DFT results

WSTe [P-6m2, #187], pressure: 6 GPa by LDA (remark: doubtful: the gap is so narrow that the bands may be crossed or inverted) → calculated bandgap energy 0.09 eV
Ba3ZrSn2O9 (barium zirconium tin oxide) [P-3m1, #164], cell parameters taken from Sr3ZrSn2O9 by PBE → calculated bandgap energy 3.02 eV
ordered W0.5Mo0.5O3 [P4mm, #99] by PBE → calculated bandgap energy 0.23 eV
Hf2SiN4 [I-42d] by HSE06 → calculated bandgap energy 2.66 eV
Sc [R-3m, #166], -1% (0001) biaxial strain by PBEsol → calculated bandgap energy 0.00 eV; vs observed: unstrained Sc (P63/mmc): band gap 0 eV (a metal, no gap)
ordered Hf0.5Ti0.5S2 [P-3m1, #164], -1% (0001) biaxial strain by LDA → calculated bandgap energy 0.00 eV
PbSi4C5 [I-4, #82] by GFN1-xTB (tight binding) → calculated bandgap energy 2.24 eV
ScCu2GaO4 [P-3m1], -1.5% biaxial strain in the (0001) plane by PBEsol → calculated bandgap energy 1.12 eV